Sc3NiCu2 in P4/mmm / PET-OMat-S (machine-learned potential) / B$_0$ 93 GPa